DFT results

| crystal | space group | functional | width of the hyperbolic range of photon energy [eV] | chroma C* | lightness L* | redness a* | yellowness b* | least plasma energy over polarisations [eV] |
|---|---|---|---|---|---|---|---|---|
| LaPtGa3 | I-4m2 | r²SCAN | 0.00 | 3 | 78 | -3 | 1 | 4.89 |